Computed values

Formula, Space group, Theory, Remark, Energy relative to the Pmm2 phase [meV per atom]
W2IrPt, I4/mmm, HSE06, doubtful: it includes the strain energy of another functional's geometry, 46.05
WMoPt2, P4/mmm, EAM (force field), -, -0.330